Simulation summary

crystal  space group  case  theory  volume [Å^3/atom]
Mg2ZnO3  I4/mmm  at 16 GPa  rigid-ion Morse (force field)  8.7
MgZn3S4  P-43m  -  r²SCAN  20.3
Hf3ZrBi2P2  P3m1  -  HSE06  21.3
Ba4AsSe2I  P2/m  -  LDA  35.9